First-principles data

crystal	case	functional	remark	oxygen-17 quadrupolar coupling C_Q [MHz]
gallium zinc oxide (amorphous, 1 Ga per 5 Zn)	O atom (bonded to 4 Zn; 3.15 Å from the defect) at an O vacancy holding one H (charge -1; as H on metal; the missing O was bonded to 4 Zn; nearest metals Zn at 1.6 Å, Zn at 1.8 Å, Zn at 2.1 Å, Zn at 2.3 Å and Zn at 3.1 Å)	LAK on r2SCAN geometries	such values missed their lab check; a learned potential made the glass; it may ionize in a larger cell; metals trap two of the electrons, and in HSE06 such forms are almost never as stable as charge +1	-2.44